Calculated properties

crystal; symmetry; case; method; remark; result; measured
lithium disulfide; P6_3/mmc; -; DFT-PBEsol; -; hole effective mass (harmonic mean over directions) 0.788 m0; -
CaSeF; C2/m; -; HSEsol+SOC; -; "theoretical direct band gap 3.509 eV; hole effective mass (harmonic mean over directions) 2.562 m0"; -
ScV2; P6/mmm; -; DFT-PBEsol; -; theoretical VBM–CBM gap 0.0 eV; -
Ge2H12B2N2; P21/c; at 1 GPa; evGW0@PBEsol; -; theoretical VBM–CBM gap 5.9 eV; -
C22H14N2; P2_1/c; external pressure of 1 GPa; DD-RSH-CAM; -; theoretical VBM–CBM gap 3.5 eV; -
Co10CuPd; Cm; -; MS-B86bl; -; total magnetic moment per atom 1.5 μ_B/atom; -
VTe3; Cmcm; -; r2SCAN+D3(BJ); -; "unit-cell parameter a 3.532 Å; b-axis lattice constant 13.19 Å; c 8.445 Å; density 7.322 g/cc; avg. NN distance r_NN 2.729 Å; shortest V–neighbor distance in the first coordination shell 2.682 Å"; -
NbMnPd6; P4/mmm; -; MACE-MPA-0 (machine-learned potential); -; B_0 179 GPa; -
V6NiPd; Pm-3; -; HSE03; -; theoretical VBM–CBM gap 0.0 eV; -
YNi3Si2; P6/mmm; -; DFT (LDA); without LO-TO splitting; maximum zone-center phonon frequency (no LO-TO splitting) 433 1/cm; -
dinickel germanide; P6_3/mmc; -; hybrid DFT (HSE06); -; theoretical VBM–CBM gap 0.0 eV; -
C6H7NO3; P2_1/m; -; SG4; -; CBM effective mass 3.07 m0; -
dimanganese boride; I4/mcm; -; DFT (r2SCAN); -; "unit-cell parameter a 5.022 Å; c 4.071 Å; density 7.808 g/cc; avg. NN distance r_NN 2.110 Å"; a = 5.15, c = 4.21 Å (CuAl2 type (C16)), density 7.2 g/cm³ (CuAl2 type, directly measured, not X-ray, direct density measurement)
TiAlB4; P6/mmm; (11-20) in-plane biaxial strain of +1.5%; rMS-RPBEl; -; mean density of states in a window of roughly ±0.4 eV centred on E_F 0.206 states/eV per atom; -
NiAu3In; I4mm; -2% biaxial strain in the (100) plane; AM05; -; theoretical VBM–CBM gap 0.0 eV; -
C14H30Cl2N4O8; P1; external pressure of 3 GPa; PET-MAD-S 1.6+D3(BJ) (machine-learned potential); without LO-TO splitting; maximum zone-center phonon frequency (no LO-TO splitting) 3497 1/cm; -
Mg2Nb2Sc; I4/mmm; -; SevenNet-0 (machine-learned potential); -; minimum optical phonon frequency ω_min at the Γ point (imaginary modes negative) 56.57 1/cm; -
GeSi3C3Sn; P3m1; -1% axial strain in the [0001] direction; hybrid DFT (HSE06); -; mean density of states in a window of roughly ±0.4 eV centred on E_F 0.079 states/eV per atom; -
YCoGa5; P4/mmm; (001) in-plane biaxial strain of +2.25%; DFT-PBEsol; -; volume per atom 17 Å^3/atom; -
KCrTeO6; P312; external pressure of 5 GPa; mTASK; doubtful; CBM effective mass 4.23 m0; -
BaZnBiH; P3m1; -; PET-OMat-S (machine-learned potential); -; "isotropic shear modulus μ (Hill approximation) 23.29 GPa; E_Hill 57.22 GPa; elastic tensor component C11 80.48 GPa; elastic tensor component C12 22.69 GPa; elastic tensor component C13 18.51 GPa; elastic tensor component C33 47.12 GPa"; -
SrCu3; R-3m; -; DFT (r2SCAN); -; volume per atom 20 Å^3/atom; -
SiGe; P6_3mc; -; GFN1-xTB (tight binding); -; B_0 76 GPa; -
Zr3Co2Sn3; P-62m; -; DFT (r2SCAN); -; volume per atom 19 Å^3/atom; -